According to B2GP-PLYP-D3(BJ)//ωB97X-D3(BJ), the gas-phase dissociative electron attachment e⁻ + HfOF → HfF⁻ + O (remark: not checked against measurements) has a minimum energy thermochemically required for the reaction at 0 K of 7.35 eV.
At the PBE0-D3(BJ)//ωB97X-D3(BJ) level, dissociative electron attachment to gas-phase Ta(OH)<sub>3</sub> forming OH⁻ and Ta(OH)<sub>2</sub> (remark: not checked against measurements; a ground state's spin is unsure) shows a minimum energy thermochemically required for the reaction at 0 K of 3.59 eV.
At the r²SCAN-D4//ωB97X-D3(BJ) level, the gas-phase ion-pair formation e⁻ + W(tBu)F5 → WF5⁻ + tBu⁺ + e⁻ (remark: not checked against measurements) shows a minimum energy thermochemically required for the reaction at 0 K of 6.49 eV.
According to ωB97M-V//ωB97X-D3(BJ), the gas-phase dissociative ionization e⁻ + OiPr → Me2CO⁺ + H + 2 e⁻ (parent molecule: isopropoxyl radical) (remark: not checked against measurements) has a minimum energy thermochemically required for the reaction at 0 K of 10.00 eV.
According to PBE0-D3(BJ)//ωB97X-D3(BJ), the gas-phase dissociative ionization e⁻ + SiMe3(NHMe) → SiMe2(NHMe) + CH3⁺ + 2 e⁻ (remark: not checked against measurements) has a minimum energy thermochemically required for the reaction at 0 K of 13.71 eV.
According to B2GP-PLYP-D3(BJ)//ωB97X-D3(BJ), the gas-phase dissociative electron attachment e⁻ + InHEt2 → InEt2⁻ + H (remark: not checked against measurements) has a minimum energy thermochemically required for the reaction at 0 K of 1.62 eV.
According to B2GP-PLYP-D3(BJ)//ωB97X-D3(BJ), the gas-phase ion-pair formation e⁻ + ZnMe(SiH3) → Zn(SiH3)⁺ + CH3⁻ + e⁻ (remark: not checked against measurements) has a minimum energy thermochemically required for the reaction at 0 K of 9.77 eV.
According to B2GP-PLYP-D3(BJ)//ωB97X-D3(BJ), the gas-phase ion-pair formation e⁻ + tBuCHO → (CH3)3CCO⁺ + H⁻ + e⁻ (parent molecule: 2,2-dimethylpropanal) (remark: not checked against measurements) has a minimum energy thermochemically required for the reaction at 0 K of 9.56 eV.
At the r²SCAN-D4//ωB97X-D3(BJ) level, the gas-phase dissociative ionization e⁻ + MoCl4(OiPr) → MoCl4⁺ + OiPr + 2 e⁻ (remark: not checked against measurements) shows a minimum energy thermochemically required for the reaction at 0 K of 11.08 eV.
According to PBE0-D3(BJ)//ωB97X-D3(BJ), the gas-phase dissociative ionization e⁻ + GeMeCl → GeCl + CH3⁺ + 2 e⁻ (remark: not checked against measurements) has a minimum energy thermochemically required for the reaction at 0 K of 12.65 eV.
At the ωB97M-V//ωB97X-D3(BJ) level, the gas-phase dissociative electron attachment e⁻ + GeH2(tBu) → GeH(tBu) + H⁻ (remark: not checked against measurements) shows a minimum energy thermochemically required for the reaction at 0 K of 1.60 eV.
At the PBE0-D3(BJ)//ωB97X-D3(BJ) level, the gas-phase dissociative ionization e⁻ + La(iPr-fmd)2 → La(iPr-fmd) + iPr-fmd⁺ (rearranged) + 2 e⁻ (iPr-fmd: N,N'-diisopropylformamidinato) (remark: not checked against measurements; a ground state's spin is unsure) shows a minimum energy thermochemically required for the reaction at 0 K of 10.47 eV.
At the B2GP-PLYP-D3(BJ)//ωB97X-D3(BJ) level, the gas-phase dissociative electron attachment e⁻ + GaH(OMe) → Ga(OMe) + H⁻ (remark: not checked against measurements) shows a minimum energy thermochemically required for the reaction at 0 K of 0.47 eV.
According to B2GP-PLYP-D3(BJ)//ωB97X-D3(BJ), the gas-phase dissociative ionization e⁻ + B(OiPr)2 → B(OiPr)⁺ + OiPr + 2 e⁻ (remark: not checked against measurements) has a minimum energy thermochemically required for the reaction at 0 K of 12.17 eV.
At the r²SCAN-D4//ωB97X-D3(BJ) level, the gas-phase dissociative electron attachment e⁻ + Hf(NMe2)3(OiPr) → Hf(NMe2)2(OiPr) + NMe2⁻ (remark: not checked against measurements) shows a minimum energy thermochemically required for the reaction at 0 K of 3.42 eV.
According to ωB97M-V//ωB97X-D3(BJ), the gas-phase ion-pair formation e⁻ + Ru(dmbd)(CO) → Ru(CO)⁻ + dmbd⁺ + e⁻ (dmbd: 2,3-dimethylbutadiene) (remark: not checked against measurements) has a minimum energy thermochemically required for the reaction at 0 K of 9.98 eV.
According to B2GP-PLYP-D3(BJ)//ωB97X-D3(BJ), the gas-phase dissociative ionization e⁻ + AlCl2(dmp) → AlCl(dmp)⁺ + Cl + 2 e⁻ (dmp: 3-dimethylaminopropyl) (remark: not checked against measurements) has a minimum energy thermochemically required for the reaction at 0 K of 10.60 eV.
At the ωB97M-V//ωB97X-D3(BJ) level, the gas-phase dissociative ionization e⁻ + GaBr3(PMe3) → GaBr2(PMe3) + Br⁺ + 2 e⁻ (remark: not checked against measurements) shows a minimum energy thermochemically required for the reaction at 0 K of 15.49 eV.
At the r²SCAN-D4//ωB97X-D3(BJ) level, the gas-phase dissociative ionization e⁻ + AlH3(NMe3) → AlH2(NMe3) + H⁺ + 2 e⁻ (remark: not checked against measurements) shows a minimum energy thermochemically required for the reaction at 0 K of 17.19 eV.
At the CCSD(T)//ωB97X-D3(BJ) level, the electron-induced dipolar dissociation of gaseous PbH<sub>4</sub> into H⁻ and PbH<sub>3</sub>⁺ (remark: not checked against measurements) shows a minimum energy thermochemically required for the reaction at 0 K of 9.58 eV.
According to r²SCAN-D4//ωB97X-D3(BJ), the gas-phase dissociative ionization e⁻ + BF3(PMe3) → BF2(PMe3)⁺ + F + 2 e⁻ (remark: not checked against measurements) has a minimum energy thermochemically required for the reaction at 0 K of 11.75 eV.
At the B2GP-PLYP-D3(BJ)//ωB97X-D3(BJ) level, the electron-induced dipolar dissociation of gaseous ZrF(OH)<sub>3</sub> into F⁻ and Zr(OH)<sub>3</sub>⁺ (remark: not checked against measurements) shows a minimum energy thermochemically required for the reaction at 0 K of 9.68 eV.
At the PBE0-D3(BJ)//ωB97X-D3(BJ) level, the gas-phase dissociative ionization e⁻ + GaMe2(NMe2) → GaMe2⁺ + NMe2 + 2 e⁻ (remark: not checked against measurements) shows a minimum energy thermochemically required for the reaction at 0 K of 9.18 eV.
At the B2GP-PLYP-D3(BJ)//ωB97X-D3(BJ) level, the gas-phase dissociative ionization e⁻ + Pt(MeCp)Me → PtMe⁺ + MeCp + 2 e⁻ (remark: not checked against measurements; a ground state's spin is unsure; lacks the spin-orbit correction) shows a minimum energy thermochemically required for the reaction at 0 K of 11.75 eV.
According to PBE0-D3(BJ)//ωB97X-D3(BJ), the gas-phase dissociative ionization e⁻ + ZnMe → Zn⁺ + CH3 + 2 e⁻ (remark: not checked against measurements) has a minimum energy thermochemically required for the reaction at 0 K of 10.00 eV.
According to ωB97M-V//ωB97X-D3(BJ), the gas-phase dissociative ionization e⁻ + SiEt3Cl → SiEt3⁺ + Cl + 2 e⁻ (remark: not checked against measurements) has a minimum energy thermochemically required for the reaction at 0 K of 11.03 eV.
According to r²SCAN-D4//ωB97X-D3(BJ), the gas-phase DEA reaction CrOBr<sub>3</sub> + e⁻ → CrOBr<sub>2</sub>⁻ + Br (remark: not checked against measurements) has a minimum energy thermochemically required for the reaction at 0 K of -0.48 eV.
At the ωB97M-V//ωB97X-D3(BJ) level, the gas-phase dissociative electron attachment e⁻ + SiH2(vinyl) → SiH(vinyl) + H⁻ (remark: not checked against measurements) shows a minimum energy thermochemically required for the reaction at 0 K of 1.94 eV.
At the ωB97M-V//ωB97X-D3(BJ) level, gas-phase negative ion formation via e⁻ + ZrCl<sub>4</sub>(OH<sub>2</sub>) → ZrCl<sub>3</sub>(OH<sub>2</sub>) + Cl⁻ (remark: not checked against measurements) shows a minimum energy thermochemically required for the reaction at 0 K of 1.13 eV.
At the PBE0-D3(BJ)//ωB97X-D3(BJ) level, H-atom loss on electron ionization of gaseous C<sub>2</sub>H<sub>3</sub> (products: CH<sub>2</sub>C⁺ + H + 2 e⁻) (parent molecule: vinyl radical) (remark: not checked against measurements) shows a minimum energy thermochemically required for the reaction at 0 K of 14.71 eV.
At the ωB97M-V//ωB97X-D3(BJ) level, the gas-phase ion-pair formation e⁻ + SiH(OEt)2 → Si(OEt)2⁺ + H⁻ + e⁻ (remark: not checked against measurements) shows a minimum energy thermochemically required for the reaction at 0 K of 9.17 eV.
According to B2GP-PLYP-D3(BJ)//ωB97X-D3(BJ), the gas-phase dissociative electron attachment e⁻ + nHexNH2 → NH2CH2CH2CH2CH2⁻ + C2H5 (parent molecule: hexylamine) (remark: not checked against measurements) has a minimum energy thermochemically required for the reaction at 0 K of 3.49 eV.